Within r²SCAN+rVV10, a free-standing (100) slab of tetragonal (P42/nmc) ZrO2 with 8 cation layers (Miller indices referred to a 3.6 × 3.6 × 5.2 Å cell, 1 NH3 adsorbed per 37 Å² surface cell on each side) (remark: not checked against measurements; it may have no barrier to the lower form; sensitive to the arrangement of H; only metastable) is found to have a mean cation–anion bond length in cation layer 7 (numbered from the higher-vacuum-level side) of 2.172 angstrom and a mean cation–anion bond length in cation layer 8 (numbered from the higher-vacuum-level side) of 2.106 angstrom.
Within r²SCAN+rVV10, a vacuum-separated HfO2 (-101) slab containing 8 cation layers and constructed from the monoclinic structure (space group P21/c) (3 H2O adsorbed on each surface per 35 Å² cell) (remark: not checked against measurements; sensitive to the arrangement of H) is found to have a mean cation–anion bond length in cation layer 7 (numbered from the higher-vacuum-level side) of 2.119 angstrom and a mean cation–anion bond length in cation layer 8 (numbered from the higher-vacuum-level side) of 2.123 angstrom.
Within r²SCAN+rVV10, a vacuum-separated Hf0.5Zr0.5O2 (001) slab containing 8 cation layers and constructed from the monoclinic structure (space group P21/c) (plane-by-plane Hf/Zr ordering, uncovered surfaces) (remark: not checked against measurements) is found to have a mean cation–anion bond length in cation layer 7 (numbered from the higher-vacuum-level side) of 2.122 angstrom and a mean cation–anion bond length in cation layer 8 (numbered from the higher-vacuum-level side) of 2.061 angstrom.